Relaxed structures from a DFT study of As on Al's site at the Al core of the 30° Shockley partial in AlAs (F-43m)

They can include metastable forms and reference structures, such as a clean host or a free molecule. Learned potentials proposed many of the starting structures, and made any amorphous part.

Carriers that the clean core traps (288 Al and 288 As atoms, charge +2), relaxed in r2SCAN:
576
Lattice="21.4726 -19.6914 0.9582 20.3661 19.6914 -0.876 0 0 16.0645" pbc="T T T"
As 12.513 9.414 -0.372
Al 14.848 10.227 -0.258
Al 28.768 10.235 -0.316
As 17.217 6.141 -0.203
As 24.183 6.133 -0.167
Al 19.54 6.952 -0.168
Al 26.488 6.958 -0.216
As 19.513 9.409 -0.188
As 26.463 9.408 -0.231
Al 21.832 10.224 -0.181
As 14.873 12.697 -0.241
As 21.834 12.682 -0.153
Al 17.209 13.507 -0.165
Al 24.148 13.499 -0.181
As 21.942 2.854 -0.081
Al 17.286 3.686 -0.132
Al 24.245 3.679 -0.097
As 17.271 15.971 -0.086
As 24.17 15.957 -0.109
Al 19.608 16.805 -0.059
Al 15.24 0.415 0.043
Al 22.071 0.4 0.043
As 12.995 -0.461 0.127
Al 13.017 -2.923 0.28
Al 26.892 -2.879 0.252
As 29.337 -6.964 0.394
As 31.69 -3.621 0.405
Al 10.744 -6.306 0.462
Al 31.666 -6.114 0.488
As 10.78 -3.896 0.468
As 8.403 -7.016 0.588
Al 6.103 -2.901 0.705
Al 34.044 -2.828 0.81
As 6.149 -0.429 0.842
Al 3.91 0.443 0.945
As 41.258 -0.421 1.038
Al 38.96 0.417 1.093
As 34.181 -0.369 1.161
As 4.237 2.885 1.198
Al 6.598 3.683 1.269
As 6.654 6.144 1.373
Al 34.543 3.769 1.468
As 34.587 6.21 1.505
As 32.236 3.029 1.645
Al 9 6.927 1.556
Al 11.346 10.252 1.614
As 11.441 2.818 1.666
As 13.707 6.137 1.711
Al 29.943 7.025 1.673
As 29.938 9.463 1.678
As 9.597 -0.615 1.754
Al 13.765 3.677 1.787
As 20.706 6.133 1.849
As 27.658 6.151 1.784
Al 16.038 6.953 1.791
Al 23.02 6.95 1.842
As 16.021 9.414 1.761
As 22.991 9.406 1.824
Al 18.349 10.227 1.816
Al 25.304 10.222 1.786
As 18.364 12.689 1.844
As 25.298 12.676 1.812
As 18.459 2.861 1.899
As 25.413 2.858 1.916
Al 20.774 3.677 1.916
Al 27.705 3.697 1.863
Al 20.688 13.508 1.864
As 20.739 15.97 1.942
Al 23.06 16.803 1.925
As 30.075 -0.437 1.981
As 16.311 -0.414 2.106
As 23.247 -0.426 2.062
Al 11.787 0.404 2.054
Al 18.614 0.409 2.064
Al 25.541 0.404 2.051
As 18.757 -16.816 2.188
Al 21.078 -15.984 2.155
As 21.143 -13.526 2.239
As 21.078 -3.693 2.187
Al 16.441 -2.87 2.212
Al 23.391 -2.88 2.198
Al 16.533 -12.679 2.3
Al 23.469 -12.709 2.251
As 16.533 -10.229 2.327
As 23.49 -10.249 2.282
Al 18.848 -9.417 2.283
Al 25.818 -9.439 2.328
As 18.823 -6.962 2.268
As 25.808 -6.977 2.303
Al 14.183 -6.161 2.349
Al 21.139 -6.15 2.254
As 14.142 -3.704 2.308
As 28.091 -3.7 2.291
Al 30.408 -2.85 2.334
Al 32.204 0.676 2.299
Al 28.134 -6.162 2.378
Al 9.564 -3.016 2.393
As 30.495 -10.285 2.473
Al 11.894 -9.441 2.463
As 11.881 -6.997 2.494
As 32.84 -6.956 2.523
Al 7.24 -6.207 2.609
Al 35.182 -6.166 2.716
As 7.254 -3.756 2.663
Al 7.497 0.412 2.732
As 35.241 -3.698 2.792
Al 37.596 -2.888 2.888
As 2.838 -0.424 2.959
Al 0.55 0.421 3.006
As 37.809 -0.429 3.08
Al 35.517 0.39 3.155
As 7.818 2.822 3.263
As 35.667 2.864 3.422
Al 33.434 7.012 3.534
Al 10.188 3.587 3.607
As 10.181 6.071 3.593
As 12.513 9.411 3.644
Al 31.136 3.837 3.689
As 31.106 6.264 3.667
Al 12.511 6.933 3.697
Al 28.776 10.253 3.702
As 14.944 2.856 3.835
As 28.89 2.864 3.85
As 17.211 6.134 3.815
As 24.19 6.137 3.85
Al 19.535 6.95 3.849
Al 26.495 6.966 3.796
As 19.513 9.41 3.828
As 26.47 9.419 3.784
Al 14.847 10.226 3.758
Al 21.834 10.228 3.835
As 14.87 12.694 3.775
Al 24.162 13.511 3.835
As 21.949 2.858 3.935
Al 17.275 3.676 3.888
Al 24.251 3.682 3.916
As 21.844 12.69 3.863
Al 17.204 13.505 3.854
As 17.262 15.967 3.936
As 24.215 15.975 3.906
Al 28.992 0.393 4.025
Al 19.595 16.801 3.962
As 19.8 -0.419 4.069
As 26.698 -0.425 4.082
Al 15.086 0.409 4.08
Al 22.096 0.404 4.062
As 22.223 -16.811 4.155
Al 17.608 -15.983 4.21
Al 24.556 -15.983 4.171
As 17.61 -3.694 4.217
As 24.574 -3.7 4.225
Al 19.915 -2.873 4.188
As 12.749 -0.428 4.191
As 17.672 -13.523 4.289
As 24.628 -13.524 4.261
Al 19.99 -12.701 4.255
Al 26.962 -12.713 4.329
As 20.003 -10.242 4.288
As 26.995 -10.247 4.349
Al 15.379 -9.42 4.348
Al 22.325 -9.427 4.287
As 15.356 -6.97 4.341
As 22.307 -6.968 4.27
Al 24.63 -6.159 4.297
Al 17.665 -6.149 4.279
Al 12.958 -2.881 4.3
Al 26.89 -2.876 4.264
As 13.072 -10.244 4.437
As 29.344 -6.955 4.406
As 31.705 -3.595 4.395
Al 29.33 -9.435 4.456
Al 10.689 -6.143 4.486
Al 31.671 -6.093 4.494
As 10.645 -3.655 4.499
As 8.394 -6.989 4.607
Al 6.173 -2.901 4.717
Al 34.085 -2.864 4.802
As 6.43 -0.435 4.811
Al 4.089 0.412 4.934
Al 32.29 0.674 4.903
As 41.223 -0.426 5.07
Al 38.941 0.419 5.119
As 34.429 -0.445 5.197
As 4.265 2.868 5.206
Al 6.614 3.673 5.267
As 6.663 6.138 5.376
Al 34.579 3.777 5.451
As 34.601 6.216 5.518
Al 9.004 6.928 5.565
Al 11.345 10.255 5.627
As 11.396 2.787 5.706
As 32.294 3.006 5.661
As 13.694 6.118 5.731
Al 29.945 7.027 5.688
As 29.938 9.465 5.698
Al 13.74 3.652 5.813
Al 27.71 3.696 5.836
As 27.659 6.151 5.796
Al 16.029 6.943 5.808
As 16.017 9.407 5.778
As 22.99 9.405 5.839
Al 18.346 10.223 5.832
Al 25.302 10.219 5.801
As 25.292 12.671 5.833
As 18.463 2.862 5.912
As 25.418 2.859 5.929
Al 20.776 3.679 5.929
As 20.707 6.134 5.863
Al 23.02 6.95 5.854
As 18.364 12.686 5.86
Al 20.689 13.508 5.878
Al 23.064 16.809 5.929
As 30.304 -0.36 6.028
Al 18.624 0.41 6.049
As 20.742 15.97 5.953
As 16.328 -0.42 6.059
As 23.252 -0.423 6.093
Al 25.548 0.406 6.072
As 18.753 -16.813 6.2
Al 21.074 -15.98 6.171
As 21.081 -3.691 6.211
Al 16.441 -2.875 6.212
Al 23.395 -2.878 6.216
As 21.143 -13.521 6.254
Al 16.544 -12.674 6.312
Al 23.467 -12.699 6.267
As 16.537 -10.224 6.348
As 23.494 -10.239 6.297
Al 18.852 -9.414 6.301
Al 25.823 -9.428 6.346
As 18.825 -6.959 6.291
As 25.821 -6.963 6.318
Al 14.187 -6.166 6.348
Al 21.141 -6.148 6.273
As 14.143 -3.711 6.285
As 28.125 -3.674 6.296
Al 30.446 -2.807 6.329
Al 11.657 0.388 6.272
Al 11.894 -9.445 6.442
As 11.884 -7.003 6.44
Al 28.15 -6.144 6.388
As 30.496 -10.284 6.485
As 32.837 -6.952 6.533
Al 7.234 -6.217 6.64
Al 9.536 -3.011 6.632
Al 35.183 -6.18 6.738
As 7.231 -3.772 6.719
As 35.242 -3.713 6.817
Al 37.595 -2.891 6.913
As 2.864 -0.416 6.912
Al 0.567 0.421 6.989
Al 7.365 0.439 6.954
As 37.817 -0.431 7.133
Al 35.556 0.451 7.176
As 9.538 -0.606 7.254
As 7.779 2.858 7.299
As 35.69 2.899 7.433
Al 33.436 7.027 7.537
Al 10.165 3.605 7.636
Al 31.116 3.795 7.648
As 10.173 6.084 7.611
As 31.12 6.229 7.674
Al 12.507 6.937 7.713
As 12.512 9.414 7.658
Al 28.768 10.236 7.722
As 14.966 2.858 7.848
As 17.215 6.142 7.83
Al 26.489 6.957 7.807
As 19.511 9.41 7.844
As 26.463 9.408 7.8
Al 14.849 10.223 7.777
As 14.875 12.691 7.796
As 28.866 2.894 7.86
Al 17.284 3.687 7.899
Al 24.247 3.68 7.925
As 24.184 6.134 7.865
Al 19.538 6.953 7.863
Al 21.831 10.225 7.85
As 21.833 12.683 7.88
Al 17.21 13.504 7.871
Al 24.147 13.5 7.852
As 24.169 15.958 7.925
Al 29.046 0.45 7.976
As 21.944 2.856 7.95
As 17.272 15.969 7.955
Al 19.61 16.804 7.98
As 19.767 -0.415 8.09
As 26.762 -0.417 8.083
Al 15.238 0.416 8.074
Al 22.075 0.402 8.079
As 22.228 -16.811 8.165
Al 17.637 -15.972 8.23
Al 24.563 -15.985 8.176
As 17.594 -3.687 8.235
As 24.592 -3.691 8.24
Al 19.904 -2.869 8.204
As 12.993 -0.461 8.159
As 17.681 -13.515 8.306
As 24.63 -13.526 8.269
Al 19.998 -12.695 8.272
Al 26.967 -12.723 8.339
As 20.01 -10.237 8.304
Al 22.331 -9.422 8.304
As 22.316 -6.963 8.286
Al 24.639 -6.152 8.312
Al 17.655 -6.143 8.296
Al 13.016 -2.923 8.312
Al 26.914 -2.874 8.27
As 26.996 -10.253 8.363
Al 15.371 -9.413 8.362
As 15.341 -6.96 8.359
As 29.34 -6.959 8.421
As 31.688 -3.613 8.409
As 13.053 -10.218 8.452
Al 29.329 -9.441 8.471
Al 10.744 -6.306 8.495
Al 31.668 -6.111 8.511
As 10.779 -3.896 8.501
As 8.402 -7.016 8.625
Al 6.102 -2.901 8.738
Al 34.051 -2.901 8.809
As 6.148 -0.429 8.877
Al 3.91 0.443 8.982
As 34.324 -0.43 9.133
As 41.27 -0.423 9.089
Al 38.978 0.419 9.144
As 4.236 2.885 9.232
Al 6.597 3.683 9.301
As 6.653 6.144 9.405
Al 34.608 3.787 9.462
As 34.595 6.219 9.526
Al 32.257 0.67 9.555
Al 9 6.927 9.588
Al 11.345 10.25 9.645
As 11.441 2.818 9.698
As 32.281 3.046 9.674
As 13.706 6.137 9.743
Al 29.951 7.009 9.696
As 29.942 9.45 9.714
As 9.596 -0.615 9.786
Al 13.764 3.678 9.819
As 27.659 6.157 9.812
Al 16.037 6.952 9.825
As 16.02 9.414 9.798
Al 25.302 10.222 9.816
As 25.298 12.676 9.843
As 18.457 2.862 9.93
As 25.412 2.859 9.941
Al 20.771 3.679 9.944
Al 27.694 3.707 9.861
As 20.704 6.134 9.88
Al 23.018 6.952 9.871
As 22.99 9.407 9.855
Al 18.349 10.226 9.85
As 18.364 12.688 9.88
Al 20.688 13.507 9.899
As 20.74 15.968 9.979
Al 23.061 16.803 9.96
As 16.307 -0.415 10.137
As 23.27 -0.422 10.092
As 30.194 -0.41 10.083
Al 11.786 0.404 10.087
Al 18.609 0.41 10.094
Al 25.57 0.408 10.068
As 18.765 -16.812 10.223
Al 21.087 -15.981 10.19
As 21.086 -3.689 10.219
Al 16.44 -2.87 10.244
Al 23.401 -2.877 10.227
As 21.147 -13.522 10.272
Al 16.546 -12.674 10.325
Al 23.473 -12.705 10.283
As 23.495 -10.243 10.314
Al 18.853 -9.414 10.314
As 18.827 -6.959 10.3
As 25.818 -6.966 10.335
Al 21.144 -6.146 10.285
As 14.141 -3.705 10.34
As 28.117 -3.682 10.319
As 16.536 -10.225 10.358
Al 25.823 -9.432 10.36
Al 14.183 -6.163 10.38
Al 28.147 -6.154 10.406
Al 9.564 -3.015 10.426
Al 30.451 -2.876 10.371
As 30.494 -10.284 10.504
Al 11.895 -9.445 10.492
As 11.881 -7.001 10.526
As 32.836 -6.956 10.552
Al 7.239 -6.205 10.642
As 7.254 -3.755 10.696
Al 35.18 -6.175 10.753
As 35.229 -3.699 10.831
Al 7.499 0.413 10.765
Al 37.587 -2.893 10.924
As 2.839 -0.424 10.999
As 37.766 -0.425 11.122
Al 0.552 0.421 11.053
Al 35.502 0.466 11.179
As 7.819 2.823 11.295
As 35.676 2.907 11.457
Al 10.189 3.588 11.639
As 10.181 6.072 11.625
Al 33.443 7.003 11.562
Al 31.086 3.799 11.708
As 31.119 6.226 11.694
Al 12.511 6.933 11.729
As 12.512 9.412 11.676
Al 28.775 10.25 11.731
As 17.211 6.133 11.848
Al 26.49 6.969 11.824
As 26.468 9.42 11.814
Al 14.846 10.228 11.794
As 14.866 12.7 11.815
As 14.944 2.856 11.867
As 28.844 2.893 11.883
Al 17.275 3.675 11.92
Al 24.243 3.685 11.94
As 24.187 6.139 11.878
Al 19.535 6.949 11.881
As 19.514 9.408 11.861
Al 21.834 10.227 11.867
As 21.845 12.688 11.896
Al 17.203 13.506 11.887
Al 24.163 13.509 11.867
As 24.217 15.973 11.939
As 21.944 2.858 11.962
As 17.255 15.971 11.971
Al 19.591 16.801 11.996
As 19.797 -0.42 12.094
As 26.727 -0.426 12.108
Al 15.085 0.408 12.112
Al 22.092 0.404 12.081
Al 28.994 0.457 12.064
As 22.224 -16.811 12.193
Al 17.635 -15.97 12.246
Al 24.557 -15.983 12.206
As 17.61 -3.696 12.248
Al 19.915 -2.874 12.218
As 12.748 -0.429 12.223
As 17.675 -13.514 12.323
As 24.627 -13.524 12.295
Al 19.996 -12.696 12.288
As 20.005 -10.237 12.32
Al 22.328 -9.424 12.319
As 22.311 -6.964 12.302
Al 17.664 -6.151 12.31
Al 24.635 -6.156 12.329
As 24.584 -3.695 12.257
Al 12.958 -2.882 12.332
Al 26.905 -2.883 12.297
Al 26.961 -12.714 12.361
As 26.993 -10.248 12.381
Al 15.378 -9.424 12.379
As 15.355 -6.974 12.372
As 29.337 -6.961 12.441
As 31.687 -3.624 12.447
As 13.069 -10.253 12.468
Al 29.328 -9.441 12.489
Al 10.689 -6.145 12.518
Al 31.668 -6.123 12.534
As 10.645 -3.657 12.531
As 8.395 -6.992 12.638
Al 6.175 -2.9 12.75
Al 34.048 -2.893 12.84
As 6.434 -0.435 12.844
Al 4.094 0.412 12.968
As 41.196 -0.424 13.105
As 34.299 -0.418 13.162
Al 38.908 0.424 13.165
As 4.267 2.868 13.239
Al 6.616 3.673 13.3
As 6.663 6.137 13.409
Al 34.597 3.783 13.507
As 34.591 6.217 13.559
Al 9.004 6.927 13.598
Al 32.246 0.671 13.703
As 11.397 2.787 13.739
As 32.268 3.05 13.712
Al 29.944 7.016 13.718
As 29.938 9.455 13.721
Al 11.346 10.251 13.662
Al 13.741 3.652 13.845
As 13.695 6.118 13.764
As 27.652 6.161 13.827
Al 16.029 6.943 13.84
As 16.017 9.407 13.81
Al 25.302 10.218 13.834
As 18.463 2.861 13.944
Al 27.677 3.713 13.894
As 20.707 6.133 13.895
Al 23.02 6.949 13.888
As 22.99 9.404 13.872
Al 18.347 10.223 13.864
As 18.365 12.686 13.89
As 25.293 12.67 13.865
Al 20.689 13.507 13.909
As 25.398 2.859 13.956
Al 20.776 3.678 13.961
As 20.744 15.969 13.983
Al 23.065 16.808 13.96
As 16.328 -0.422 14.09
As 23.238 -0.427 14.109
As 30.168 -0.42 14.109
Al 18.624 0.408 14.078
Al 25.527 0.406 14.091
As 18.747 -16.812 14.243
Al 21.073 -15.98 14.208
As 21.079 -3.693 14.24
Al 16.44 -2.876 14.243
Al 23.392 -2.881 14.246
As 21.14 -13.522 14.289
Al 16.542 -12.676 14.35
Al 23.465 -12.701 14.301
As 23.491 -10.241 14.33
Al 18.85 -9.416 14.334
As 18.822 -6.961 14.322
Al 21.139 -6.15 14.305
As 14.142 -3.713 14.317
As 28.108 -3.686 14.342
Al 11.659 0.388 14.305
As 16.533 -10.227 14.382
Al 25.82 -9.433 14.379
As 25.815 -6.968 14.353
Al 14.186 -6.168 14.38
Al 28.143 -6.158 14.428
Al 30.441 -2.882 14.409
As 30.496 -10.285 14.519
Al 11.894 -9.45 14.475
As 11.883 -7.007 14.471
As 32.836 -6.957 14.574
Al 7.234 -6.217 14.67
Al 9.537 -3.012 14.664
Al 35.176 -6.161 14.774
As 7.232 -3.772 14.751
As 35.218 -3.685 14.864
Al 37.578 -2.887 14.945
As 2.861 -0.416 14.94
Al 0.564 0.421 15.014
Al 7.368 0.44 14.986
As 37.731 -0.421 15.156
As 9.54 -0.606 15.286
Al 35.448 0.452 15.277
As 7.781 2.858 15.331
As 35.663 2.899 15.494
As 10.174 6.084 15.644
Al 33.427 7.023 15.59
Al 10.167 3.606 15.669
As 31.106 6.239 15.709
Al 12.508 6.937 15.746
Al 31.078 3.808 15.754
As 14.967 2.858 15.88
As 28.833 2.891 15.893
As 19.764 -0.417 16.119
As 26.684 -0.426 16.107
Al 28.947 0.448 16.071
As 22.228 -16.813 16.198
Al 24.563 -15.986 16.208
Al 19.902 -2.871 16.235
Al 17.618 -15.976 16.27
As 17.671 -13.519 16.343
As 24.629 -13.527 16.301
Al 19.991 -12.699 16.307
As 20.004 -10.242 16.337
Al 22.325 -9.428 16.337
As 22.309 -6.969 16.318
Al 24.63 -6.159 16.347
Al 17.654 -6.145 16.328
As 17.592 -3.688 16.266
As 24.575 -3.7 16.272
Al 26.966 -12.725 16.371
As 26.994 -10.257 16.396
Al 15.368 -9.415 16.398
As 15.34 -6.962 16.392
As 13.05 -10.221 16.487
Al 29.328 -9.444 16.505
